We ran LDA on a (0001)-oriented slab of TaRu3 (about 9 Å thick, with Co for the outermost Ru) and found that its net magnetic moment is 0.2 μB per atom. We ran LDA (VWN) on Li9Mg2CoO3 in P-3m1 and found that its net magnetic moment is 0.1 μB per atom. When the (11-20) surface plane of InMnGaF6 in #149 (5.4 Å film) is calculated with HISS, the net magnetic moment is 0.6 μB per atom. We ran SCAN0 on copper(II) metavanadate in #2 and found that its net magnetic moment is 0.1 μB per atom. We ran HSE06 on HfMn2O3 in #190 and found that its net magnetic moment is 1.3 μB per atom. When the (110) surface plane of MnFe5Ni4 in #99 (5.2 Å film) is calculated with HSE06, the net magnetic moment is 2.3 μB per atom. When the (11-20) surface plane of Rh4Co in #166 (4.0 Å film) is calculated with r2SCAN (remark: doubtful), the net magnetic moment is 0.7 μB per atom. When the (11-20) surface of IrRhCoCu in P3m1 (7.9 Å film) is calculated with r2SCAN, the net magnetic moment is 0.9 μB per atom. When Ni3Fe3Cu2 in #65 is calculated with WC, the net magnetic moment is 1.3 μB per atom. We ran HSE06 on the (101) surface of Co4PdAl5 in P4/mmm (8.3 Å film) and found that its net magnetic moment is 0.5 μB per atom. When the (100) surface of RbK2OsO4 in I-4m2 (15.8 Å film) is calculated with r²SCAN+rVV10, the net magnetic moment is 0.1 μB per atom. When MnRuNiGa in #216 is calculated with mBEEF, the net magnetic moment is 1.0 μB per atom. We ran HSEsol on the (0001) surface plane of Ta2NbCo9 in #166 (18.5 Å film) and found that its net magnetic moment is 0.6 μB per atom. We ran LDA on the (001) surface plane of Fe4Al3 in #139 (9.8 Å film) and found that its net magnetic moment is 1.3 μB per atom. When the (11-20) surface of BaNi3 in R-3m (6.1 Å film) is calculated with r²SCAN+rVV10, the net magnetic moment is 0.4 μB per atom. We ran HSE06 on MoInO4 in #109 and found that its net magnetic moment is 0.2 μB per atom.